Computed values

Ca2Au [Cmce], +0.5% strain applied along the [100] axis / PBEsol / electronic density of states near the Fermi level (within about 0.2 eV) 0.788 states/eV per atom / E(ε) − E(0) -0.022 meV atom⁻¹ / σ (uniaxial, tension positive) 0.086 GPa
SnO2 [I4/m], on the lattice of PbO2 / DSH / computed electronic band gap 3.9 eV; vs lab value: unstrained SnO2 (rutile, P42/mnm): band gap 3.59 eV (direct forbidden)
TiSe [P-6m2] / PBEsol / electronic density of states near the Fermi level (within about 0.2 eV) 0.213 states/eV per atom / avg. Fermi velocity v_F 2.214 10⁵ m/s
LuScCu2O2Se2 [P4mm] / PBEsol (remark: doubtful) / CBM effective mass 0.22 mₑ
In4Se3S [R3m] / HSE06+D3(BJ) / elastic stiffness coefficient c13 15.81 GPa / elastic stiffness coefficient c33 44.34 GPa / elastic stiffness coefficient c44 13.61 GPa / VRH Poisson's ratio 0.263
Hf3VC4 [Pm-3m] / r2SCAN / crystal density 11.27 g/cc / average nearest-neighbor distance ⟨d_NN⟩ 2.269 Å / lattice constant a 4.539 Å / mean bond length between the V site and its 6 nearest neighbours 2.269 Å
Hf2Mo2CN2 [Imm2], same cell size and shape as Hf2Nb2CN2 / PBEsol (remark: without LO-TO splitting) / top zone-centre optical mode 598 cm^-1
Zr2TaN3 [Immm] / PBEsol+SOC / computed electronic band gap 0.0 eV